Compound, Symmetry, Functional, Result
BaSrZnGe (barium strontium zinc germanide), "F-43m, No. 216", DFT-r2SCAN, Drude plasma frequency 0.89 eV; square root of the mean-square Fermi velocity 3.97 ×10⁵ m/s; product of electrical resistivity ρ and carrier mean free path λ 267 ×10⁻¹⁶ Ω m²
Tl2Mn2TiTe6 (thallium manganese titanium telluride), "C2/m, No. 12", r²SCAN+rVV10, "Drude plasma frequency 2.19 eV; square root of the mean-square Fermi velocity 3.64 ×10⁵ m/s; product of electrical resistivity ρ and carrier mean free path λ 40.0 ×10⁻¹⁶ Ω m²; smallest intraband plasma frequency 1.85 eV; ωp,max 2.49 eV; product of bulk resistivity and mean free path (ρ0λ) along the optimal axis 31.8 ×10⁻¹⁶ Ω m²"